compound & space group & theory & remark & result \\
\hline
Ga₃Al₂As₄Sb & C2 & HSE06 hybrid DFT & - & computed energy band gap 1.34 eV \\
SrCu₂SiS₄ & I4̄2m & r2SCAN+SOC & doubtful: it includes the strain energy of another functional's geometry & formation enthalpy -1.05 eV atom⁻¹ \\